First-principles data

| formula | symmetry | system | functional | calculated minimum direct energy gap [eV] |
|---|---|---|---|---|
| In2Ga3AlAs6 | C222 | +1.5% biaxial strain in the (001) plane | Hartree-Fock | 6.537 |